{"compound": "NiAl(110)/O-terminated α-quartz SiO2(0001) coincidence interface with Ti substituted on Ni sites", "system": "substituting for Ni 1.6 Å from the interface plane, one solute atom per 1.74 nm², matched at 15:8 surface cells, rotated by 30°, SiO2 strained by 2.9% and 0.8%", "method": "r²SCAN", "remark": "not checked against measurements; an idealized interface, with no sites tried inside the SiO2; the partner has distorted", "energy change on moving the solute from a substitutional site in bulk NiAl to the segregation site [eV]": -2.32}
{"compound": "Mo_Al at the Σ5 (310)[001] STGB of CsCl-type NiAl", "system": "one segregated atom for every 0.78 nm² of boundary", "method": "r²SCAN", "remark": "not checked against measurements", "segregation energy at the most stable site, relative to a substitutional site in bulk NiAl (negative = favorable segregation) [eV]": -0.45}